Computed values

Formula; Case; Method; Remark; Result
aqueous cleavage of the Si-As bond of SiH2(OH)-AsH2 (a cluster model of arsenic-doped silicon) by water; direct mechanism in pure water, no adduct, 3 extra explicit H2O; B3LYP-D4/C-PCM; this method missed its lab check; ΔG at 25 °C from the lower to the upper of the two points defining the ωB97M-V barrier 88.5 kJ mol⁻¹
gas-phase electron-impact dissociative ionization HfCl3(OAc) + e⁻ → OAc⁺ (rearranged) + HfCl3 + 2e⁻; -; ωB97M-V//ωB97X-D3(BJ); not checked against measurements; thermochemical threshold at 0 K 13.37 eV